Computed values

crystal, system, functional, remark, "solute trapping energy at the most stable trap site relative to an interstitial site in bulk Mo, negative if trapped [eV]"
H segregated to the Σ3(110) twist grain boundary of bcc Mo, 1 solute atom per 0.84 nm², DFT (r2SCAN), this method missed its lab check, -0.56